Computed values

Gd4Ni2Sn5 in C2/m
functional: PBE+U
lattice constant a: 14.13 Å
lattice constant b: 4.469 Å
lattice constant c: 10.81 Å
β of the conventional cell: 129.0 °

Pt₁₀AuAlP₂ in Pmmm, no. 47
functional: PBE
lattice constant a: 3.910 Å
lattice constant b: 7.088 Å
lattice constant c: 7.901 Å
density: 16.96 g/cm³
mean distance to the nearest neighbour: 2.519 Å
shortest distance from Au to its first shell of neighbours: 2.866 Å

ZrN in P6₃/mmc, no. 194, initial space group P63/mmc
functional: PBEsol
lattice constant a: 3.165 Å
lattice constant c: 5.441 Å
density: 7.404 g/cm³
mean distance to the nearest neighbour: 2.278 Å
shortest distance from Zr to another atom: 2.278 Å
experiment: ZrN (cubic, Fm-3m): density 7.35 g/cm³ (theoretical density)

TlIn₂P₃ in P3m1, no. 156, +4.5% uniaxial deformation along [11̄00]
functional: PBEsol
lattice constant a: 4.315 Å
lattice constant c: 10.16 Å
density: 5.509 g/cm³
mean distance to the nearest neighbour: 2.561 Å
shortest distance from P to its first shell of neighbours: 2.545 Å
longest distance from P to its first shell of neighbours: 2.617 Å